Simulation summary

## bilayer VSe2Br2
r2SCAN+rVV10 results
normal stiffness: 43.0 GPa/nm
shear-mode force constant per unit area: 10.6 GPa/nm
interlayer gap between outermost atomic planes: 2.465 Å

## P63/mmc MoSe2(0001) on P-3c1 Mg4Ta2O9(0001)
r2SCAN+rVV10 with HSE06 band edges results
valence band lineup (film measured from the substrate): 0.93 eV
conduction band lineup (film measured from the substrate): -3.55 eV

## trigonal CaIr$_{2}$P$_{2}$(0001) on tetragonal MgH$_{2}$(110)
r2SCAN+rVV10 results
ideal work of separation: 1.43 J m-2
shortest interatomic distance across the interface: 1.47 Å
interface dipole potential: 0.82 eV

## trigonal Sb$_{2}$Te(0001)/rhombohedral Ga$_{2}$O$_{3}$(0001) interface
r2SCAN+rVV10 with HSE06 band edges results
remark: this method failed a lab check: a barrier's change between two metals on one substrate
n-type Schottky barrier height: 1.60 eV
p-type Schottky barrier height: 3.04 eV

## cubic NdB$_{6}$(111) on tetragonal LaOF(100)
r2SCAN+rVV10 results
remark: this method failed a lab check: work of separation
ideal work of separation: 0.76 J m-2

## amorphous Si0.8La0.2O1.9 on GaN
r2SCAN results
remark: a learned potential made the glass
insulator density: 3.149 g/cc
optical permittivity of the dielectric: 2.517

## body-centered tetragonal In(101) on cubic CaS(100)
r2SCAN+rVV10 results
remark: this method failed a lab check: work of separation
ideal work of separation: 0.50 J m-2

## R-3m Ba3Nb2O8(01-12) on Pnma LaRhO3(001)
r2SCAN+rVV10 results
ideal work of separation: 1.64 J m-2
shortest interatomic distance across the interface: 2.04 Å
interface dipole potential: -0.88 eV

## rhombohedral MoB$_{2}$(10$\bar{1}$4) on trigonal Ni$_{2}$In$_{3}$(0001)
r2SCAN+rVV10 results
ideal work of separation: 2.16 J m-2
shortest interatomic distance across the interface: 2.08 Å
contact potential difference Φ(film) − Φ(substrate): 0.60 eV

## Cu(100)/1L h-BN
r2SCAN+rVV10 results
ideal work of separation (unrelaxed): 0.413 J m-2
vertical distance between the monolayer and the surface: 3.184 Å
contact work function: 4.595 eV
vacuum level shift on adding the 2D layer: -0.847 eV

## LaPd3 on Ge(001)
r2SCAN with HSE06 band edges results
remark: this method failed its lab check
n-type Schottky barrier height: 0.43 eV
p-type Schottky barrier height: 0.22 eV

## interface of GaP with AlAsP (P fraction 0.75), pseudomorphic on GaP(110)
HSE06 + spin-orbit coupling results
conduction band lineup (second layer measured from the first layer): -0.624 eV
valence band lineup (first layer measured from the second layer): 0.337 eV
computed bandgap of the first layer: 2.218 eV
computed bandgap of the second layer: 1.931 eV

## SbSi on amorphous HfO2
r2SCAN results
remark: a learned potential made the glass
metal work function after separation from the dielectric: 4.602 eV
work of separation W$_{sep}$ without relaxation: 0.843 J m-2

## interface of AlAsSb (Sb fraction 0.875) with In$_{0.625}$Ga$_{0.375}$As$_{0.625}$Sb$_{0.375}$, pseudomorphic on InAs(110)
HSE06 + spin-orbit coupling results
conduction band lineup (second layer measured from the first layer): -1.077 eV
valence band lineup (first layer measured from the second layer): -0.154 eV
computed bandgap of the first layer: 1.487 eV
computed bandgap of the second layer: 0.256 eV

## C15 YNi$_{2}$(100) on wolframite InNbO$_{4}$(010)
r2SCAN+rVV10 results
remark: this method failed a lab check: work of separation
ideal work of separation: 2.63 J m-2

## WSi$_{2}$/Si(100) interface, with interfacial Cl
r2SCAN results
interfacial energy per unit area (γ$_{int}$): 1.57 J m-2

## V$_{3}$Ge/GaAs(110) interface
r2SCAN results
interfacial energy per unit area (γ$_{int}$): 1.01 J m-2

## monoclinic Ga$_{4}$GeO$_{8}$(20$\bar{1}$)/hexagonal PbI$_{2}$(0001) [4H polytype]
r2SCAN+rVV10 with HSE06 band edges results
valence band lineup (film measured from the substrate): -3.24 eV

## β-Al0.75In0.25GaO3/β-Al0.5Ga1.5O3 on β-Al0.75In0.25GaO3(010)
a dielectric-dependent hybrid + spin-orbit coupling results
conduction band lineup (second layer measured from the first layer): -0.047 eV
computed bandgap of the first layer: 5.548 eV
computed bandgap of the second layer: 5.452 eV

## a-HfSiO$_{4}$/crystalline MoV interface, with 2 O/nm² at the interface
r2SCAN results
remark: a learned potential made the glass
metal work function after separation from the dielectric: 4.692 eV
work of separation W$_{sep}$ without relaxation: 1.797 J m-2

## RuO2 on ZnO(10-10)
r2SCAN with HSE06 band edges results
remark: this method failed its lab check
n-type Schottky barrier height: 0.80 eV
p-type Schottky barrier height: 1.70 eV

## NiGe/6H-SiC(000$\bar{1}$) interface
r2SCAN results
interfacial energy per unit area (γ$_{int}$): 1.71 J m-2

## a-Al$_{2}$O$_{3}$/largely disordered Sr$_{3}$Ni interface
r2SCAN results
remark: a learned potential made the glass; this method failed its lab check
WF_eff: 3.054 eV

## Ti$_{3}$Ga/ZnO(0001) interface
r2SCAN results
interfacial energy per unit area (γ$_{int}$): -4.80 J m-2

## Pnma LaLuO3(001) on Pbcn Rh2S3(001)
r2SCAN+rVV10 results
ideal work of separation: 1.75 J m-2
shortest interatomic distance across the interface: 2.08 Å
interface dipole potential: -2.03 eV

## P63/mmc Ti3Al(0001) on I4/mcm Ta5Si3(101)
r2SCAN+rVV10 results
ideal work of separation: 4.35 J m-2
shortest interatomic distance across the interface: 2.61 Å
contact potential difference Φ(film) − Φ(substrate): 0.16 eV

## orthorhombic SrSnO$_{3}$(010)/cubic Rb$_{2}$Te(110)
r2SCAN+rVV10 with HSE06 band edges results
valence band lineup (film measured from the substrate): -1.83 eV
conduction band lineup (film measured from the substrate): -0.78 eV

## cubic SrHg(110) on rutile IrO$_{2}$(100)
r2SCAN+rVV10 results
ideal work of separation: 2.84 J m-2
shortest interatomic distance across the interface: 2.36 Å
contact potential difference Φ(film) − Φ(substrate): -3.23 eV

## Nb$_{6}$C$_{5}$/GaSb(110) interface
r2SCAN results
interfacial energy per unit area (γ$_{int}$): 1.17 J m-2

## CsCl-type NdZn(111) on α-Pa(101)
r2SCAN+rVV10 results
ideal work of separation: 2.39 J m-2
shortest interatomic distance across the interface: 2.81 Å
contact potential difference Φ(film) − Φ(substrate): 0.14 eV

## a-HfO$_{2}$/PdTi interface
r2SCAN results
remark: a learned potential made the glass; this method failed a lab check: effective work function on HfO₂
WF_eff: 3.776 eV

## Fd-3m TiW(100) [bcc (100)] on I4/mmm Ba2HfS4(001)
r2SCAN+rVV10 with HSE06 band edges results
remark: this method failed a lab check: a barrier's change between two metals on one substrate
n-type Schottky barrier height: -0.82 eV
p-type Schottky barrier height: 2.44 eV